First-principles data

zirconium zinc antimonide Zr5ZnSb3 (P63/mcm, #193), r²SCAN geometry | r2SCAN+SOC + Boltzmann transport with a constant mean free path (remark: the same calculation in r2SCAN missed its lab check) | ordinary Hall effect (OHE) coefficient in a weak a-axis magnetic field at 295 K (negative for electrons) 8.78 ×10⁻¹⁰ m³/C | low-field ordinary Hall coeff. (295 K, B ∥ c, n-type negative) -22.1 ×10⁻¹⁰ m³/C | ordinary ⟨RH⟩ (295 K, B → 0, orientation average) -1.50 ×10⁻¹⁰ m³/C
amorphous Si3N4 with 4.3 NH2 and 4.3 NH per nm², reaction N-H* + SiMe3Cl → N-SiMe3* + HCl (SiMe3Cl = chlorotrimethylsilane), 1.16 nm² cell, gas at 10 Pa | transition-state theory on rev-vdW-DF2//r2SCAN+rVV10 (remark: not checked against measurements; its edge-sharing tetrahedra may be unusually reactive; one patch of a glass that a learned potential made; the adsorbed by-product has given its proton to another atom; the slab has a lower form) | kB T² d ln k_des/dT for the gaseous product at 250 °C 0.57 eV | lg(k_des/s⁻¹) for gaseous product desorption, T = 250 °C 10.5